Be2Si2SbAs3 [Pc, monoclinic] by HSE06 -> calculated E_g 1.22 eV
D019 YAl3 [P63/mmc] by LDA -> crystal density 3.78 g/cm^3, energy relative to competing phases 6 meV per atom, D(E_F) 0.39 per eV per atom; vs lab value: YAl3 (hexagonal, high-temperature): density 3.6 g/cm³
ordered Ta1.5Nb3.5Pd8 [Pmmm, orthorhombic], point defect C_i by r2SCAN -> C binding energy (one added atom) 1.04 eV, relaxation volume Ω_rel of an interstitial carbon atom 4.1 Å3, net cell magnetic moment change ΔM for one added C atom 0.00 μB
(C16H17ONSe)(C16H17O2N) [P1, triclinic], (11-1)-oriented surface by r2SCAN+D4 -> surface energy σ 0.11 J/m²
CaFe2Ni3 [P6/mmm] by PBEsol -> B_0 136 GPa
Pb2Bi23MnThTeSe18S3 [P1] by r2SCAN+rVV10 (remark: the magnetic order is undecided) -> maximum atomic magnetic moment μ_max 4.44 μB, net magnetization 0.04 T, absolute value of the spin polarization at E_F 4 %, energy change from FM to the most stable non-FM ordering 1 meV per magnetic atom
AlTi3O8 [P-1], no spin by r2SCAN+U -> calculated E_g^dir 2.54 eV
(101)-oriented Er3ZnN surface [Pnma, orthorhombic] by r2SCAN -> surface energy σ 1.35 J/m²
HfMo2O8 [P63/m, hexagonal] by r2SCAN -> G-modulus 5 GPa, E 13 GPa
In2TiO5 [Pnma, orthorhombic] by r2SCAN+rVV10 -> magnetization M 0.00 μB/atom
(10-10)-oriented B8 BaO surface by r2SCAN -> surface energy σ 0.70 J/m²
BaNiAl4Si2 [R-3m, rhombohedral] by r2SCAN -> E_form -0.37 eV/atom
SrPd3O4 [Pm-3n, cubic] by r2SCAN+rVV10 -> E_form -1.36 eV/atom
NaSc3Ga4Hf2N10 [R3m], interstitial He by r2SCAN -> He binding energy (one added atom) -0.89 eV
Al47PbSi16 [I4/mmm, tetragonal] by r2SCAN -> crystal density 3.19 g/cm^3, energy relative to competing phases 186 meV per atom, cohesive energy 3.66 eV/atom, D(E_F) 0.37 per eV per atom
(100)-oriented CuHgPS4 surface [Pna21, orthorhombic] by r2SCAN -> E_vac − E_VBM 5.67 eV